V₂RuIr in Cmcm; r2SCAN; heat of formation: -0.5 eV/atom
Ca₂Zn₄SnGe₃ in P-4m2; r2SCAN; 3d orbital population per Zn atom (occupied states): 10; zinc 3d band centre (filled states only, Fermi level at zero): -8.09 eV; 5s orbital population per Sn atom (occupied states): 1.6; tin 5s band centre (filled states only, Fermi level at zero): -7.76 eV; 5p orbital population per Sn atom (occupied states): 3.4; tin 5p band centre (filled states only, Fermi level at zero): -3.66 eV
Ca₃Y₃AgTe₈ in R-3m; HSE06; calculated bandgap: 0.5 eV
AuSb3S in P21/m; r2SCAN+rVV10; average Au Bader charge: -0.79 e; average Sb Bader charge: 0.53 e; average S Bader charge: -0.81 e
Ca₂Ag₂US₆ in C2/m; r2SCAN+rVV10; 4d orbital population per Ag atom (occupied states): 9.8; occupied Ag 4d band center relative to the valence band maximum: -3.52 eV; 6d orbital population per U atom (occupied states): 2.9; 5f orbital population per U atom (occupied states): 2.8; occupied U 5f band center relative to the valence band maximum: -1.57 eV; 3p orbital population per S atom (occupied states): 4.8
SeO₂ in Cc; r2SCAN+rVV10; heat of formation: -0.7 eV/atom; vs experiment: SeO2 (P42/mbc): formation enthalpy -225.4 kJ/mol (298 K)
MnCoAs in Pnma; r2SCAN; Fermi-level density of states: 0.26 per eV per atom
Cs3Sb2Br6Cl3 in P-3m1; r2SCAN+SOC; r²SCAN bandgap including SOC: 2.07 eV